{"formula": "non-crystalline InGaZnO4 formed by cooling at 270 kelvin per picosecond", "case": "Zn atom (bonded to 3 O; to 4 O without the defect; 2.68 Å from the defect) at an O vacancy (charge +2; the missing O was bonded to 1 In and 2 Zn; nearest metals Zn at 2.6 Å, Zn at 2.7 Å, In at 3.1 Å, Zn at 3.5 Å and Ga at 3.6 Å)", "xc": "HSE06 on r2SCAN geometries", "remark": "such values missed their lab check; a learned potential made the glass; includes a lasting rearrangement of the glass", "⁶⁷Zn quadrupole coupling constant (C_Q) [MHz]": 53.0}